DFT-PBEsol gives 4H-RbNbO3 (stress-free) (remark: not checked against measurements; the perovskite cell is probably only metastable; the 4H hexagonal cell's phonons weren't tested) an energy relative to perovskite of 175.9 meV per formula unit.